DFT results

With DFT (r2SCAN), we obtain for titanium solute at the Σ7 CSL symmetric tilt boundary (321)[-111] in fcc copper (optimal segregation site, A = 0.96 nm² per solute atom) a shortest Ti-Cu distance from the solute of 2.52 Å, a Ti solute charge from Bader analysis of 1.43 e, an atomic magnetic moment of the Ti solute, Hirshfeld partitioning of 0.00 μB and a V_Vor(Ti solute) of 13.9 Å3.
With DFT (r2SCAN), we obtain for Ti-for-Cu substitution at the (112)[1-10] symmetric tilt grain boundary in the θ phase CuAl2 (optimal segregation site, A = 0.83 nm² per solute atom) a shortest Ti-Cu distance from the solute of 2.54 Å, a shortest Ti-Al distance from the solute of 2.60 Å, an atomic magnetic moment of the Ti solute, Hirshfeld partitioning of 0.00 μB and a V_Vor(Ti solute) of 15.2 Å3.